Within r2SCAN + Landauer transport, the (2 3 1) APB with antiphase vector 1/2[1 -1 1] in ScAl (CsCl prototype) (remark: this method missed its lab check on pure metals' clean boundaries) is found to have a specific resistance of 3.11 fΩ m², a mean electron reflection probability of 54.3 % and a Landauer conductance per area of 0.1748 ×10¹⁵ S/m².

Interstitial H next to interstitial O in cubic Y2O3 in Ia-3 (charge 0, spin 1/2, about C1 symmetry, nucleus: Y with 7 O at 2.25 to 2.38 Å, 2.26 Å from the atom with the most spin) was studied in PBEsol on HSE06 geometries (remark: this charge is never the stable one), where its net spin on the atom (in its Voronoi cell) equals -0.005 electrons.

An N atom (in C12H35HfN4; bonded to 2 C and Hf) of reacted Hf(NEtMe)4 (turned into C12H35HfN4 (with H3 from the slab, on O)) on TiN(111), with a full layer of O in the places of the next N, and H on one O in three (coverage 0.62 per nm²) was studied in r2SCAN ΔSCF on r2SCAN+rVV10 geometries (remark: its lab check passed, but had no case like this; an idealized termination; other products may be lower; the hole is probably overscreened in this small cell; a charge-transfer final state, so the main line may lie higher), where its core-level N 1s binding energy (from the Fermi level, calibrated to one measured line) equals 399.58 eV, its core-level N 1s binding-energy shift (relative to the substrate's own line) equals 2.36 eV and its final-state (screening) part of the N 1s shift (relative to the substrate's own line) equals 1.66 eV.

Within DFT (r2SCAN), an O atom (neighbours Ga at 1.84 Å (which has 3 O), In at 2.09 Å (5 O), Zn at 2.16 Å (4 O), In at 2.39 Å (7 O); 2.54 Å from the defect) at an O vacancy holding one H (charge -1; as H on metal; the missing O was bonded to 1 In, 1 Ga and 1 Zn; nearest metals Ga at 1.7 Å, In at 2.2 Å, Zn at 2.4 Å, Zn at 3.1 Å and Zn at 3.2 Å) in amorphous InGaZnO_x (In/Ga/Zn molar ratio 1/1/2) (remark: such values missed their lab check; a learned potential made the glass; it may ionize in a larger cell; metals trap two of the electrons, and in HSE06 such forms are almost never as stable as charge +1; the sign means little, as η is near 1) is found to have a quadrupole coupling C_Q of ¹⁷O of -3.40 MHz and a field-gradient asymmetry η of 0.85.

Within DFT (PBEsol), Y-doped m-HfO2 (P21/c, 12.5% cation substitution, charge-compensating vacancies at 3.12% of O sites, dopants sequentially filling neighboring cation planes normal to the polar-phase b axis) (Hf28Y4O62 supercell, zero stress) (remark: not checked against measurements) is found to have a mean optical permittivity of 4.82.

F on O's site next to Nb on Hf's site in monoclinic HfO2 in P21/c (charge -1, spin 1/2, on the O site with 3 Hf at a mean 2.08 Å, about C1 symmetry, nucleus: F with 2 Hf at 2.09 to 2.22 Å and 1 Nb at 2.24 Å, part of the defect, 2.24 Å from the atom with the most spin) was studied in hybrid DFT (HSE06) (remark: this charge is never the stable one; in a test radical the isotropic part was over 25% off the all-electron value), where its isotropic ¹⁹F hyperfine coupling a equals -33.5 MHz and its axial ¹⁹F hyperfine coupling b (A∥ = a + 2b) equals -10.1 MHz.

Cu on Al's site in AuAl2 in Fm-3m was studied in DFT (r2SCAN) (remark: not checked against measurements), where its solution energy (against bulk Cu and bulk Al) equals 1.10 eV.

Within DD-r2SCAN, the Si–H complex (Si_Al–H_i) in rhombohedral LaAlO3 (most favourable atomic arrangement for each defect charge) (remark: rough, as the host's stress is far from linear; not checked against measurements) is found to have a lowest principal value of the elastic dipole (positive if it expands the crystal) (charge 0) of -6.6 eV, a middle principal value of the elastic dipole (positive if it expands the crystal) (charge 0) of 1.3 eV and a highest principal value of the elastic dipole (positive if it expands the crystal) (charge 0) of 18.6 eV.

the gas-phase protolysis Ta(CH3O)3(OH)2 + H2O → Ta(CH3O)2(OH)3 + CH3OH was studied in ωB97M-V//ωB97X-D3(BJ) (remark: this method missed its lab check on transition metals' reaction enthalpies), where its reaction enthalpy at 298 K equals 9.1 kJ/mol, its Gibbs energy of reaction at 100 °C and 1 bar equals 6.6 kJ/mol, its Gibbs energy of reaction at 200 °C and 1 bar equals 5.3 kJ/mol, its Gibbs energy of reaction at 300 °C and 1 bar equals 3.9 kJ/mol and its Gibbs energy of reaction at 400 °C and 1 bar equals 2.3 kJ/mol.

Within r2SCAN+rVV10, the reaction N-GaMe2* + NH3 + NH3 → N-GaMe(NH2)* + CH4 + NH3 (co-reactant's ligand exchange; following N-H* + GaMe3 → N-GaMe2* + CH4; the grafted Ga is bonded to one N and one NH2 of the surface) on (0001)-oriented beta-Si3N4 with surface concentrations of 6.0 NH2/nm2 and 6.0 NH/nm2 (1.50 nm² surface cell) (remark: this method missed its lab check on barriers) is found to have an activation barrier (from the adsorbed state) of 1.72 eV, a transition-state energy (relative to the separated reactants) of 0.85 eV and a reverse barrier (from the adsorbed products) of 1.76 eV.

Within r2SCAN+rVV10 on r2SCAN geometries, brittle cleavage along a (0001) sheet of Os solutes occupying Ru lattice sites in Ru in P6_3/mmc, no. 194 (Os coverage 3.95 atoms nm⁻² or 1 per 4 primitive 1×1 cells, no net cell charge, cleavage through a 2.13 Å interlayer gap) (remark: not checked against measurements) is found to have a relaxed work of separation (both faces together) of 6.63 J/m².

Within DFT (PBEsol), vacancy-compensated Sr-doped Pca2₁ HfO2, Sr on 6.25% of cation sites and vacancies on 3.12% of O sites (film constrained in plane to the (001) net of the polar phase, biaxially strained by +2%, own lowest-energy orientation, alloy modeled by one Hf30Sr2O62 SQS) (remark: not checked against measurements) is found to have a shortest edge of the pseudocubic cell of 4.976 Å, a middle edge of the pseudocubic cell of 5.123 Å and a longest edge of the pseudocubic cell of 5.359 Å.